First-principles data

As<sub>3</sub>Ga<sub>4</sub>P (No. 156), neutral arsenic vacancy defect (site 2 of 6), supercell size: 48 atoms
functional: DFT-HSE06
remark: doubtful
net spin moment of the cell: 1 μB
largest spin moment on one atom: 0.125 μB

Ni<sub>3</sub>PtSi<sub>4</sub>Y<sub>2</sub> (No. 115), neutral antisite platinum on the silicon sublattice (site 1 of 3), 30-atom cell, μ<sub>i</sub> = μ<sub>i</sub>(pure element)
functional: DFT-PBEsol
formation energy: 1.02 eV

CaZr5N6 (C2/m)
functional: DFT (LDA)
density of states within about 0.4 eV of the Fermi level: 0.271 states/eV per atom

Ba<sub>2</sub>LaO<sub>6</sub>Ru (No. 2), barium-site lutetium, 1 of 6 replaced
functional: HISS
remark: not the ground state; doubtful
theoretical widest gap near the Fermi level: 0.923 eV